[HSE06 at r²SCAN's lattice] cubic yttria, Si_Y–O_i center, charge -1, C1 symmetry: ⟨d(Si–O)⟩ over 4 O neighbors of the defect Si = 1.645 Å, d_min(O–Si) at the defect = 1.625 Å